First-principles data

[r2SCAN] Cd7S2Se2Te3 (C2/m): avg. NN distance at the Cd site (6 neighbors) = 2.907 angstrom
[PBEsol] SrCaCdS3 (C2/c): avg. NN distance at the Cd site (6 neighbors) = 2.783 angstrom
[PBEsol] Cd2Sb2O7 (C2/m): avg. NN distance at the Cd site (6 neighbors) = 2.305 angstrom
[r2SCAN] Mg2Cd2Se3Te (Cm): avg. NN distance at the Cd site (6 neighbors) = 2.890 angstrom
[r2SCAN] Cd2P2O7 (C2/m): avg. NN distance at the Cd site (6 neighbors) = 2.299 angstrom
[r2SCAN] Cd3SeTe2 (C2/c): avg. NN distance at the Cd site (6 neighbors) = 2.997 angstrom
[PBEsol] Cd7Se2Te5 (C2/m): avg. NN distance at the Cd site (6 neighbors) = 2.953 angstrom